First-principles data

According to optB88-vdW//rev-vdW-DF2, NH2 adsorbed on Ru(0001) precovered with 1.9 (EtCp) per nm² (1.59 nm² cell) (remark: the same calculation in rev-vdW-DF2 missed its lab check on clean surfaces; the clean surface's cell may differ in width) has a change in adsorption energy from the clean surface (positive if weaker) of 0.21 eV. At the rev-vdW-DF2 level, MoCl4 adsorbed on Mo(110) precovered with 14.3 Zn per nm² (1.12 nm² cell) (remark: this method missed its lab check on clean surfaces; an adsorbed state may be short-lived; it may split as it lands) shows a change in adsorption energy from the clean surface (positive if weaker) of 3.64 eV.